{"formula": "RbSmS2", "sg": "R-3m", "xc": "hybrid DFT (HSE06)", "remark": "4f levels left out", "theoretical smallest direct gap [eV]": 3.72}
{"formula": "monoclinic Co₃Pd₄", "sg": "C2/m", "xc": "DFT (r2SCAN)", "modulus of rigidity [GPa]": 63.3, "Young's modulus E [GPa]": 169, "Poisson's ratio": 0.34, "ρ_calc [g/cm³]": 10.6, "modulus of hydrostatic compression [GPa]": 174, "universal elastic anisotropy index": 1.5}
{"formula": "hexagonal HfZrAu₂Ga₂", "sg": "P-6m2", "xc": "DFT (r2SCAN)", "Im ε_inter at ħω = 0.5 eV": 0.07, "Im ε_inter at ħω = 0.75 eV": 5.5, "Im ε_inter at ħω = 1 eV": 25, "Im ε_inter at ħω = 1.25 eV": 27, "Im ε_inter at ħω = 1.5 eV": 19, "Im ε_inter at ħω = 2 eV": 28}
{"formula": "rhombohedral SrSn₃", "sg": "R-3m", "xc": "DFT (r2SCAN)", "remark": "metallic, and in good metals electrons carry most of the heat", "bulk-to-shear modulus ratio": 2.10, "speed of longitudinal sound waves [km/s]": 2.74, "vt [km/s]": 1.48, "average speed of sound [km/s]": 1.65, "θ_Debye [K]": 159, "theoretical minimum κL [W/(m·K)]": 0.33}
{"formula": "tetragonal La₂MgCSb", "sg": "P4/mmm", "xc": "DFT (r2SCAN)", "resistivity–mean free path product along the worst axis [×10⁻¹⁶ Ω m²]": 27.7}
{"formula": "POBr3", "sg": "Pnma", "xc": "r2SCAN+rVV10", "mean Bader atomic volume of phosphorus [Å³]": 8.5, "mean Bader atomic volume of oxygen [Å³]": 19.0, "mean Bader atomic volume of bromine [Å³]": 36.2}
{"formula": "monoclinic Zr₂V₃Ge₄", "sg": "P2₁/c", "xc": "DFT (r2SCAN)", "number of electrons in occupied 4p states per Ge atom": 3.0, "barycentre of the filled part of the Ge 4p band referenced to the Fermi energy [eV]": -3.75}
{"formula": "orthorhombic Sn₂SbSe₃", "sg": "Immm", "xc": "r2SCAN+rVV10", "mean Bader atomic volume of tin [Å³]": 23.9, "mean Bader atomic volume of antimony [Å³]": 25.4, "mean Bader atomic volume of selenium [Å³]": 28.7}
{"formula": "Zr10CrSb4As", "sg": "I422", "xc": "DFT (r2SCAN)", "N(EF) with SOC [per eV per atom]": 0.71}
{"formula": "hexagonal LaPdPb", "sg": "P-62m", "xc": "DFT (r2SCAN)", "mean Bader atomic volume of lanthanum [Å³]": 22.9, "mean Bader atomic volume of palladium [Å³]": 24.2, "mean Bader atomic volume of lead [Å³]": 28.0}
{"formula": "triclinic Cr₂SnV₃(PO₄)₆", "sg": "P1", "xc": "r2SCAN+U", "plasma frequency ωp [eV]": 0.20, "rms band velocity at the Fermi level [×10⁵ m/s]": 0.24, "ρ0λ product [×10⁻¹⁶ Ω m²]": 326, "lowest free-carrier plasma energy [eV]": 0.10, "ωp,max [eV]": 0.30, "product of resistivity and electron mean free path along the most favourable axis [×10⁻¹⁶ Ω m²]": 147}
{"formula": "trigonal ZrSn₂O₆", "sg": "P-31m", "xc": "r2SCAN with spin–orbit coupling", "bandgap (r2SCAN, SOC included) [eV]": 3.95}
{"formula": "orthorhombic Mn₂ScO₄", "sg": "Imma", "xc": "r2SCAN+U", "hull distance [meV atom⁻¹]": 36, "ρ_calc [g/cm³]": 4.41}
{"formula": "orthorhombic Sc₄SnS₂", "sg": "Cmcm", "xc": "DFT (r2SCAN)", "density of states at the Fermi level [per eV per atom]": 0.61}
{"formula": "monoclinic Rb₅V₂S₆", "sg": "C2/c", "xc": "r2SCAN+rVV10", "cell volume per atom [Å³/atom]": 32}
{"formula": "orthorhombic NiPt₃", "sg": "Cmmm", "xc": "DFT (r2SCAN)", "density of states at the Fermi level [per eV per atom]": 0.88}